1. tetragonal Sc2AlN3 (space group I4/mmm), +3% uniaxial deformation along [110], cell otherwise fixed: DFT-PBE lowest q = 0 optical phonon frequency ν_opt (minus sign if imaginary) -173.9 1/cm
2. NiCu6Al (space group R-3m): EAM (force field) lowest q = 0 optical phonon frequency ν_opt (minus sign if imaginary) 86.35 1/cm
3. trigonal AlBNP (space group P3m1): DFT-PBEsol lowest q = 0 optical phonon frequency ν_opt (minus sign if imaginary) 178.2 1/cm
4. trigonal Mg4S2SeTe (space group P3m1), biaxially strained by -4.5% in the (0001) plane: DFT-PBE lowest q = 0 optical phonon frequency ν_opt (minus sign if imaginary) 30.20 1/cm
5. monoclinic Na2InCrO4 (space group C2/m): MACE-MPA-0 (machine-learned potential) lowest q = 0 optical phonon frequency ν_opt (minus sign if imaginary) 146.0 1/cm
6. rhombohedral Cd2SeTe (space group R3m), biaxially strained by -2.4% in the (0001) plane: PET-OMat-S+D3(BJ) (machine-learned potential) lowest q = 0 optical phonon frequency ν_opt (minus sign if imaginary) 23.41 1/cm
7. PbAl2Te4 (space group I422): rev-vdW-DF2 lowest q = 0 optical phonon frequency ν_opt (minus sign if imaginary) -33.88 1/cm
8. trigonal Ag2Cu7Sn3 (space group P3m1): MACE-MPA-0 (machine-learned potential) lowest q = 0 optical phonon frequency ν_opt (minus sign if imaginary) -25.52 1/cm